{"compound": "tetragonal AuGa2Te5", "space_group": "I4/m", "method": "r²SCAN", "E_f [eV/atom]": -0.16}
{"compound": "rhombohedral Ta3BeB5", "space_group": "R32", "method": "r²SCAN", "E_f [eV/atom]": -0.72}
{"compound": "cubic Hf26C", "space_group": "Im-3m", "method": "r²SCAN", "E_f [eV/atom]": 0.22}
{"compound": "orthorhombic NbCoGe", "space_group": "Pnma", "system": "spin-paired calculation", "method": "r²SCAN", "E_f [eV/atom]": -0.42}
{"compound": "hexagonal NaSnN", "space_group": "P63mc", "method": "r2SCAN+rVV10", "E_f [eV/atom]": -0.22}
{"compound": "tetragonal Mn2Co2PtSb2", "space_group": "P-4m2", "method": "r²SCAN", "E_f [eV/atom]": -0.26}
{"compound": "orthorhombic Cd(OH)F (cadmium hydroxyfluoride)", "space_group": "P212121", "method": "HSE06+D3", "E_f [eV/atom]": -1.60}
{"compound": "tetragonal Zn16PbGe8Si7As32", "space_group": "P-4", "method": "r2SCANh", "E_f [eV/atom]": -0.26}